crystal  space group  system  expt.  theory  remark  result
(001)-oriented IrLaGe surface  #198  6.5 Å thick  bulk IrLaGe (tI12 (LaPtSi), I41md): band gap = 0 eV (a metal, no gap)  hybrid DFT (HSE06)  -  theoretical band gap 0.00 eV
Zn3PdSr4  #25  neutral strontium-site vacancy (next to 4 Pd, 6 Sr and 3 Zn), pure-element reservoirs, 32-atom supercell  -  MACE-MPA-0 (machine-learned potential)  -  energy of formation 1.84 eV
W5Ge4Si6  I4mm  Mo substituting for W (next to 4 Ge and 6 Si), 20% Mo  -  hybrid DFT (HSE06)  -  DOS near E_F (about ±0.4 eV) 0.093 states/eV per atom
scheelite SrWO4  I41/a  -  -  hybrid DFT (HSE06)  -  theoretical largest E_g near the Fermi energy 5.953 eV; theoretical HOMO-LUMO gap 5.953 eV
(001)-oriented Pb8Te surface  #139  5.0 Å thick  -  DFT (r2SCAN)  doubtful  DOS near E_F (about ±0.2 eV) 0.189 states/eV per atom
CrIr8  I4/mmm  Zn substituting for Ir (next to 1 Cr and 11 Ir), 1 in 24  -  hybrid DFT (HSE06)  -  DOS near E_F (about ±0.4 eV) 0.682 states/eV per atom
Ba2Au  Fd-3m  (001) surface, 9.9 Å film  -  DFT (r2SCAN)  -  DOS near E_F (about ±0.2 eV) 0.916 states/eV per atom
HfSn2SiO6  #146  neutral tin self-interstitial, pure-element reservoirs, 40-atom supercell  -  rVV10  -  energy of formation 1.94 eV
In3La5  #15  neutral lanthanum antisite on the indium site (next to 2 In and 8 La), periodic cell with 32 atoms  -  HSE12s  -  DOS near E_F (about ±0.4 eV) 0.865 states/eV per atom
Sb4Te3  R-3m  Al substituting for Sb (6-fold site), 1 in 16  -  PET-OMAD-S (machine-learned potential)  doubtful: it relaxed to a cell whose proportions differ from the given one's by over 8%  ΔE_sub -0.43 eV
Ni12ZnSb3  P4/mmm  Ag substituting for Ni (site 3 of 5), 4.17% Ag  -  AM05  -  DOS near E_F (about ±0.4 eV) 0.792 states/eV per atom
Ba2ZrCrO6  Fm-3m  -  -  r2SCAN+rVV10  -  DOS near E_F (about ±0.4 eV) 0.323 states/eV per atom; spin polarization near the Fermi level 99.94 %; highest spin magnetic moment among all atomic sites 1.871 μB
VW  P4/nmm  (101) surface, 8.2 Å film  -  rev-vdW-DF2  -  DOS near E_F (about ±0.2 eV) 0.874 states/eV per atom
Ru2RhNi2Al5  P4mm  -  -  DFT (r2SCAN)  -  DOS near E_F (about ±0.4 eV) 0.425 states/eV per atom
(110)-oriented SnPd2Y surface  #225  9.5 Å thick  -  HISS  -  DOS near E_F (about ±0.2 eV) 0.477 states/eV per atom
Ni4Co2FeMn  #123  ruthenium-for-cobalt substitution (next to 4 Mn and 8 Ni), 1 out of 8  -  DFT-PBEsol  -  ΔE_sub 0.31 eV